Calculated properties

crystal; symmetry; system; method; remark; result
cubic Ca2InPb(321) surface; #225; -; DFT-r2SCAN; perhaps lowered by a distortion; surface formation energy 0.57 J/m^2
rhombohedral Ba4Bi2CdZnO12; #166; -; r2SCAN+rVV10; -; ΔH_f -1.94 eV/atom
rhombohedral Y2Zn16In; #160; -; DFT-r2SCAN; -; "line resistivity at 8 nm linewidth and 300 K (square cross-section, r2SCAN with any spin-orbit coupling correction) 33.9 μΩ·cm; electron Drude lifetime τ_D at T = 300 K from r2SCAN, with spin–orbit correction if any 15.9 fs; resistivity due to phonon scattering at 77 K, calculated with Ziman's formula 2.77 μΩ·cm; plasma frequency ω_p (r²SCAN, with any spin-orbit correction) 4.41 eV; relative increase in electron-phonon resistivity with temperature at 300 K in r²SCAN (spin-orbit correction included, if any) 0.354 % per K; ρ_max/ρ_min over directions (r2SCAN, SOC-corrected where applicable) 1.32"
Ho2Al; Pnma; (103) surface; DFT-r2SCAN; -; surface formation energy 1.27 J/m^2